Simulation summary

| Formula | Case | Functional | Remark | Indium-115 quadrupolar coupling C_Q [MHz] |
|---|---|---|---|---|
| amorphous InGaZnO4 with a low mass density of 4.75 g cm⁻³ | In atom (bonded to 4 O; 2.60 Å from the defect) at interstitial H (charge +1; as a hydroxyl; nearest metals In at 2.5 Å, In at 2.6 Å, In at 2.7 Å, Zn at 2.9 Å and Ga at 3.2 Å) | LAK on r2SCAN geometries | such values missed their lab check, which had only other elements; a learned potential made the glass | 323 |